Computed values

r2SCAN run on an O vacancy near the interface of amorphous Al2O3 on amorphous InGa3Zn2O8, 0.4 Å into the amorphous Al2O3 from interface 2, at a site bonded to 2 Al + 1 Ga + 1 In (remark: one site in one model; shallow levels aren't counted; includes a wider rearrangement of the stack; a lower structure may be missing) finished: thermodynamically stable charge state for all Fermi levels in the gap of amorphous InGa3Zn2O8 = 2 e
HSE06 run on extra H atom at an interstitial site near the amorphous HfO2/amorphous InGa3Zn2O8 interface, depth of 0.9 Å in amorphous InGa3Zn2O8 from interface 1, 1 O neighbor(s) in charge state +1, 1 O neighbor(s) in charge state -1 (remark: one site in one model; shallow levels aren't counted) finished: thermodynamically stable charge state for all Fermi levels in the gap of amorphous InGa3Zn2O8 = 1 e